We ran DFT-r2SCAN on Cu6In2N in #225 (remark: doubtful) and found that its electronic DOS in a window of about ±0.2 eV centered on the Fermi energy is 0.462 states/eV per atom.
When PdCu2In in #123 is calculated with DFT-PBEsol, the electronic DOS in a window of about ±0.2 eV centered on the Fermi energy is 0.393 states/eV per atom, the average Fermi velocity is 7.133 10⁵ m/s, the isotropic shear modulus μ (Hill approximation) is 47.39 GPa, the E_VRH is 128.4 GPa, the elastic stiffness constant C11 is 192.2 GPa and the elastic stiffness constant C12 is 129.0 GPa.
We ran DFT-HSE06 on SrCaPd2Ga2 in #164 (fixed SrCaAu2Ga2 cell) and found that its electronic DOS in a window of about ±0.2 eV centered on the Fermi energy is 0.523 states/eV per atom.
We ran DFT-r2SCAN on NbRuCo2 in P4/mmm and found that its volume is 13 Å³ per atom.
We ran DFT-HSE06 on Cd3AlGa2Sb3Te3 in #8 and found that its ΔH_mix relative to CdAlSbTe (R3m) and CdGaSbTe (R3m) is 0.681 meV/atom and its directionally averaged hole effective mass (harmonic mean) is 0.136 m₀.
When Cs2BeO2 in #139 is calculated with SCAN+rVV10, the heat of formation is -2.0 eV per atom.
When MoAlGe in P3212 (on the lattice of MoSiGe) is calculated with DFT-HSE06, the lowest zone-center optical phonon frequency (negative if imaginary) is 103.5 1/cm.
When CsO4Br in #216 is calculated with SevenNet-l3i5 (machine-learned potential), the heat of formation is -0.4 eV per atom.
We ran rVV10 on AgAlP2Se5S in #1 and found that its lowest zone-center optical phonon frequency (negative if imaginary) is 37.27 1/cm.
When Cu2HgGeS2Se2 in #5 is calculated with DFT (LDA), the heat of formation is -0.3 eV per atom.
When Al3P2As in #44 (at 2 GPa) is calculated with DFT-r2SCAN (remark: without LO-TO splitting), the ω_max(Γ) is 451 1/cm.
We ran r²SCAN+D4 on Cd2InPN4 in #31 and found that its CBM effective mass is 0.19 m₀.
When Ca2PtAu5Al4 in Cmmm is calculated with r²SCAN+D3(BJ)-ATM, the volume is 19 Å³ per atom.
We ran DFT-HSE06 on HfAuCuZn in F-43m and found that its heat of formation is -0.3 eV per atom.
When GaAl2P2Sb in #119 is calculated with DFT (LDA), the directionally averaged hole effective mass (harmonic mean) is 0.214 m₀.
We ran r²SCAN+D3(BJ) on C6H4ClNO2 in #1 and found that its lowest zone-center optical phonon frequency (negative if imaginary) is 69.45 1/cm.